{"compound": "CuCl", "space_group": "Pa-3", "system": "interstitial H", "method": "r²SCAN, against HSE06's band edges", "deepest defect energy level (above the VBM or below the CBM, whichever is closer) [eV]": 0.49, "donor ionization energy [eV]": 1.79, "interstitial hydrogen acceptor energy E_A − E_V [eV]": 1.69}
{"compound": "TiK2S3", "space_group": "C2/c", "system": "H in an interstitial position (H_{i})", "method": "r²SCAN+rVV10, against HSE06's band edges", "deepest defect energy level (above the VBM or below the CBM, whichever is closer) [eV]": 0.69, "depth of the hydrogen interstitial donor level below the conduction band edge [eV]": 0.69}